transition-state theory with Eckart tunneling on r2SCAN-D4//ωB97X-D3(BJ) predicts that the gas-phase protolysis RuCp2 + CH3OH → Ru(CH3O)Cp + CpH (remark: the same calculation in ωB97M-V missed its lab check on rates) has a log10 of the rate constant in cm³ molecule⁻¹ s⁻¹ (100 °C, high-pressure limit) of -39.3, a log10 of the rate constant in cm³ molecule⁻¹ s⁻¹ (200 °C, high-pressure limit) of -32.4, a log10 of the rate constant in cm³ molecule⁻¹ s⁻¹ (300 °C, high-pressure limit) of -28.4 and a log10 of the rate constant in cm³ molecule⁻¹ s⁻¹ (400 °C, high-pressure limit) of -26.0. HSE06 gives C on Si's site next to Zn on Si's site in diamond cubic Si [Fd-3m] (charge -1, spin 1/2, about Cs symmetry, nucleus: Zn with 1 C at 2.12 Å and 3 Si at 2.42 to 2.53 Å, part of the defect, 2.51 Å from the atom with the most spin) (remark: the isotropic part lacks core polarization) an isotropic ⁶⁷Zn hyperfine coupling a of -18.2 MHz and an axial ⁶⁷Zn hyperfine coupling b (A∥ = a + 2b) of 8.96 MHz. transition-state theory on ωB97M-V//PBE0-D3(BJ) with Lindemann falloff predicts that the gas-phase reaction Al(CH3)2Cp → Al(cyclo[CCHCHCHCH])(CH3) + CH4 (remark: this method missed its lab check on main-group rates) has a log10 of the rate constant in s⁻¹ (300 °C, in 100 Pa of N2) of -13.2. optB88-vdW//r2SCAN+rVV10 gives isopropoxodimethylaluminium adsorbed on a full inhibitor layer of acetic acid (bound by AcOH + OH* → C2H3O2* + H2O; 5.4 per nm²), less one molecule per cell, on amorphous Al2O3 with 7.2 OH per nm² (1.11 nm² cell) (remark: not checked against measurements; one patch of a glass that a learned potential made; the reference layer relaxed to a lower form; the slab has a lower form) a molecular adsorption energy (negative if bound) of -1.69 eV. r2SCAN+rVV10 predicts that the etch step (*Ge)GeBr3 → *GeBr + GeBr2(g) (GeBr2 leaving; once the site has reacted with 2 Br2) on (100) germanium with a 2×1 dimer reconstruction and every dimer atom singly Br-terminated (lateral cell size: 1.28 nm²) (remark: this method missed its lab check on barriers; includes the strain of a crowded layer; other bonds change too) has an overall barrier (largest rise from any state to a later one, desorption included) of 0.38 eV. LDA on r2SCAN+rVV10 geometries gives a freestanding (011)-oriented HfO$_{2}$ thin film 8 cation layers thick, cut from the ferroelectric orthorhombic Pca2_1 phase (polar axis along c, 1×2 cell, OH⁻ added to the positive face and H⁺ to the negative face, 3 of each per 74 Å² cell) (remark: not checked against measurements; includes the effect of the field from its faces' net charge; it may have no barrier to the lower form; only metastable) an excess energy per surface area (mean of both faces, relative to the crystal and free H2O at 0 K) of 1.203 J/m² and an energy relative to the bulk monoclinic (P21/c) phase and free H2O at 0 K of 397.1 meV per cation. PBE0-D3(BJ)//ωB97X-D3(BJ) predicts that the gas-phase dissociative electron attachment e⁻ + EtCOOH → CH3CHC(O)OH⁻ + H (parent molecule: propionic acid) (remark: not checked against measurements) has a thermochemical threshold energy at 0 K of 2.39 eV. r2SCAN+rVV10 gives a Hf atom (in ClHf; bonded to Cl, and to 3 O of the surface) of the adsorbed product of the step O-H* + (O)2HfCl2* → (O)3HfCl* + HCl (earlier: HfCl4 binds at O-H and loses Cl as HCl, then the grafted group loses Cl as HCl to another O-H) on a-SiO$_{2}$ (4.1 OH/nm²) (θ = 0.69 nm⁻²) (remark: one small patch, and a learned potential made the glass; the surface is metastable, as it has a lower form; the product may have lower forms) a bond length Hf-Cl of 2.33 Å, a shortest bond length Hf-O (to the surface) of 1.89 Å, a longest bond length Hf-O (to the surface) of 1.98 Å and a height above the adsorbate-free surface's top heavy atom of 0.3 Å. r2SCAN+rVV10 predicts that ZrO$_{2}$ in the tetragonal P42/nmc phase with 6.25% lanthanum and 6.25% niobium substitution on the cation sublattice (-2% biaxial strain relative to the polar phase's (001) plane, lowest-energy orientation for this phase, one Zr$_{28}$La$_{2}$Nb$_{2}$O$_{64}$ SQS cell) has a density of 6.180 g/cm³ and an effective polar phonon frequency of 232 cm-1. PBEsol on r2SCAN geometries gives one excess Rb atom in hydrogenated a-SiCN at 39 at.% H (Fermi level at the middle of the band gap) (remark: not checked against measurements; the glass is a bond-switching model) a most stable charge state of 1 e. r2SCAN predicts that an O atom (bonded to 1 In, 1 Ga and 2 Zn; 3.04 Å from the defect) at an O vacancy holding two H (charge 0; as two H on metals; the missing O was bonded to 1 In, 1 Ga and 1 Zn; nearest metals Zn at 1.5 Å, Ga at 2.0 Å, In at 2.2 Å, Ga at 2.8 Å and Zn at 3.7 Å) in amorphous In-Ga-Zn-O (In:Ga:Zn = 2:1:1) (remark: such values missed their lab check; a learned potential made the glass) has a quadrupole coupling C_Q of ¹⁷O of -2.41 MHz and a field-gradient asymmetry η of 0.56. scalar-relativistic CCSD(T) predicts that a single gas-phase pair of neutral Ag and Sb atoms (most stable electronic state found, E = 0 for the dissociated atoms) (remark: not checked against measurements) has an interaction energy (2.2 Å apart) of -0.605 eV and an interaction energy (2.4 Å apart) of -1.374 eV.